Simulation summary

1. Ba3MnNb2O9 (P-3m1), neutral Nb vacancy, 30-atom cell: r2SCAN mean outward relaxation of the nearest neighbours around the defect 0.340 angstrom, maximum host-atom displacement 0.483 angstrom
2. In₆NSb₃As₂ (Cm): r2SCAN density of states N(E) averaged over approximately EF ± 0.4 eV 0.105 states/eV per atom
3. SrCoAsO₆(112̄0) surface (P312), film 4.9 angstroms in thickness: HSE06 electron affinity (EA) 5.74 eV
4. LaCu2F6 (C2/m), (110) surface, 3.7 Å film: r2SCAN+D4 γ_surf 0.40 J/m^2
5. disilver selenide (Ag₂Se) (Pnma), (010)-oriented surface, film 7.2 angstroms in thickness: HISS+SOC ionization energy 5.49 eV
6. Pt₂Ag₃(101) surface (I4/mmm), film 11.0 angstroms in thickness: HSE06 density of states N(E) averaged over approximately EF ± 0.2 eV 0.271 states/eV per atom
7. Hf2Ni4ZnAl (P-3m1), (10-10) surface, 7.0 Å film: r2SCAN density of states N(E) averaged over approximately EF ± 0.2 eV 0.545 states/eV per atom
8. Pt₃S₃TeSe₂ (Cm): r2SCAN+D3(BJ) density of states N(E) averaged over approximately EF ± 0.4 eV 0.163 states/eV per atom, isotropic shear modulus μ (Hill approximation) 32.02 GPa, Young's modulus (Voigt–Reuss–Hill average) 78.14 GPa, mixing energy relative to PtSSe and PtSTe in the Cm structure -0.331 meV per atom, Poisson's ratio (Voigt–Reuss–Hill average) 0.220, vL (polycrystal) 3.229 km/s
9. BiSb₅Se₂Te₇ (P3m1), substitutional As impurity at the Se site (AsSe) (3-fold site), 1 out of 6: rev-vdW-DF2 calculated largest Eg near the Fermi energy 0.241 eV, calculated energy gap between occupied and unoccupied states 0.000 eV
10. PtAu₃Pd₂Cu₆ (I4mm): r2SCAN enthalpy of formation -0.12 eV per atom
11. ScHf₂Pt₂ (P4/mbm), substitutional Ti impurity at the Sc site (TiSc), 1 out of 6: r2SCAN+SOC ΔE_sub 0.52 eV
12. AuIn8Bi2 (C2/m), (100) surface, 8.5 Å film: HSE06 calculated electronic band gap 0.00 eV
13. V₂MoPd(110) surface (P4/mmm), film 8.7 angstroms in thickness: PBEsol γ_surf 2.39 J/m^2
14. MnNiZn6 (P4/mmm): LDA density of states N(E) averaged over approximately EF ± 0.4 eV 0.419 states/eV per atom, near-EF spin polarization -11.00 %, largest on-site spin moment 2.743 μ_B
15. scandium orthoniobate (ScNbO₄) (C2/c), (010)-oriented surface, film 5.2 angstroms in thickness: r2SCAN (remark: doubtful: the cells may differ in a second way, such as a distortion that only some of them made, so their differences needn't come from the stated change) electron affinity (EA) 2.85 eV
16. MnV₂S₆ (C2/m), 2D slab, 1-layer-thick film: LDA total magnetic moment per atom 0.00 μB per atom